orthorhombic Al6Re in No. 63 was studied in RPBE + defect scattering theory (remark: not checked against measurements; this defect holds the excess only below a site fraction of about 7e-08 at 400 °C; only the initial slope, as a whole at.% may add far less; may not be converged with the cell's size), where its residual resistivity per at.% of excess Re (dilute limit, with Al vacancy as the compensating defect, at the 8f Al site) equals 268 μΩ cm.